Simulation summary

Q: What does GFN1-xTB (tight binding) give for hexagonal MoWSe$_{4}$ [No. 187] (P$\bar{6}$m2 ordered phase, 50% dissimilar pairs) (remark: doubtful: it relaxed to a cell whose proportions differ from the given one's by over 8%)?
A: The energy per atom referenced to the P$\bar{6}$m2-ordered phase with 0% unlike pairs is 3.187 meV per atom.

Task: estimate the r2SCAN-L result for Hf4TeS [Pmma] (remark: doubtful: it includes the strain energy of another functional's geometry).
Answer: energy per atom referenced to the P$\bar{6}$m2-ordered phase with 0% unlike pairs 44.63 meV per atom

Q: What does hybrid DFT (HSE06) give for Cs2Zn2SbP [Pmma] (remark: doubtful: it includes the strain energy of another functional's geometry)?
A: The energy per atom referenced to the P$\bar{6}$m2-ordered phase with 0% unlike pairs is -36.40 meV per atom.

Task: estimate the PET-OMAD-S (machine-learned potential) result for hexagonal MoWS$_{4}$ [No. 187] (P$\bar{6}$m2 ordered phase, 50% dissimilar pairs) (remark: doubtful: it includes the strain energy of another functional's geometry).
Answer: energy per atom referenced to the P$\bar{6}$m2-ordered phase with 0% unlike pairs -2.397 meV per atom